compound & symmetry & case & method & remark & result \\
\hline
ordered SnSe$_{0.5}$S$_{1.5}$ & - & nanosheet, in-plane strain: +1.5%, biaxial & HSE06@PBE & - & calculated E$_g$ (direct) 2.009 eV \\
rutile TiO2 & P42/mnm & -1% biaxial strain in the (001) plane & PBEsol & - & strain energy 2.435 meV atom⁻¹; mean biaxial stress (tension positive) -3.811 GPa \\
WS$_3$ (tungsten(VI) sulfide) & #113 & under 1.5 GPa & LAK & - & electron effective mass m* 1.21 mₑ \\
PdFeMn$_6$ & #200 & - & PET-OMat-S (machine-learned potential) & not the ground state & lowest zone-center optical phonon frequency (negative if imaginary) 122.9 cm-1 \\